{"compound": "Ti3MnN4", "space_group": "I4/mmm, tetragonal", "method": "DFT-r2SCAN", "formation energy per atom [eV atom⁻¹]": -1.6}
{"compound": "zirconium nitride bromide", "space_group": "R-3m, rhombohedral", "method": "r2SCAN+rVV10", "formation energy per atom [eV atom⁻¹]": -1.9}
{"compound": "TaBO4", "space_group": "I41/amd", "method": "DFT-r2SCAN", "formation energy per atom [eV atom⁻¹]": -2.9}
{"compound": "MgK6Si8", "space_group": "Pnnm, orthorhombic", "method": "DFT-r2SCAN", "formation energy per atom [eV atom⁻¹]": -0.1}
{"compound": "AuInTe2", "space_group": "I-42d", "method": "DFT-r2SCAN", "formation energy per atom [eV atom⁻¹]": -0.3}
{"compound": "CoZrSi3", "space_group": "Cmmm, orthorhombic", "method": "DFT-PBE", "formation energy per atom [eV atom⁻¹]": -0.7}
{"compound": "NbEu2LaO6", "space_group": "P21/c, monoclinic", "method": "DFT-r2SCAN", "formation energy per atom [eV atom⁻¹]": -3.3}
{"compound": "Cr2MoC2", "space_group": "Cmcm, orthorhombic", "system": "no spin", "method": "DFT-r2SCAN", "formation energy per atom [eV atom⁻¹]": 0.1}